r2SCAN meta-GGA gives the interstitial-interstitial B–O complex in Mo (space group Im-3m) (108-site supercell, B–O distance 2.84 Å, 2 shared host neighbors, B coordinated by 6 Mo and O by 4 Mo) (remark: not checked against measurements; the interaction reaches far, so further shells and periodic images may matter) an E_b (positive if bound) of 0.365 eV.